First-principles data

rhombohedral Ba2Al2Si2O8Te(0001) slab [R-3]
functional: DFT (r2SCAN)
remark: may be polar
surface energy σ: 1.4 J/m^2

monoclinic Ca2Rh3Ir3B4(1 0 0) slab [P2/m]
functional: DFT (r2SCAN)
surface energy σ: 2.2 J/m^2

BaYScTe4 [Pnma], (100) surface
functional: DFT (r2SCAN)
surface energy σ: 0.4 J/m^2

tetragonal CdGaAlSe4(1 0 1) slab [I-4]
functional: r2SCAN+rVV10
remark: may be polar
surface energy σ: 0.6 J/m^2

Tl2WO6 [P2/c], (100) surface
functional: DFT (r2SCAN)
surface energy σ: 0.7 J/m^2

trigonal MgTiTa2N4(01-13) slab [P-3m1]
functional: DFT (r2SCAN)
surface energy σ: 2.2 J/m^2

rhombohedral CaMg2Zr3N6(11-20) slab [R3m]
functional: DFT (r2SCAN)
surface energy σ: 1.9 J/m^2

rhombohedral GdIn13Se21(0001) slab [R3]
functional: r2SCAN+rVV10
surface energy σ: 0.2 J/m^2

hexagonal Ca2MgTe3(21-30) slab [P63/mmc]
functional: r2SCAN+rVV10
surface energy σ: 0.7 J/m^2

LaMoB4 [Cmmm], (131) surface
functional: r2SCAN+rVV10
surface energy σ: 2.4 J/m^2

orthorhombic ScFeCo(1 0 1) slab [Imma]
functional: DFT (r2SCAN)
surface energy σ: 2.2 J/m^2

trigonal nickel nitrate (Ni(NO3)2) [P3221], (10-10) surface
functional: r2SCAN+U+rVV10
surface energy σ: 0.2 J/m^2

orthorhombic NiRh2Bi6(1 0 3) slab [Pnnm], no spin
functional: DFT (r2SCAN)
surface energy σ: 0.6 J/m^2

tetragonal Zr2Bi(1 1 6) slab [I4/mmm]
functional: r2SCAN+rVV10
surface energy σ: 1.4 J/m^2

Sc2C3 [I4/mmm], (112) surface
functional: DFT (r2SCAN)
surface energy σ: 1.4 J/m^2

orthorhombic MoSiO5(1 1 0) slab [P212121]
functional: r2SCAN+U+rVV10
surface energy σ: 0.9 J/m^2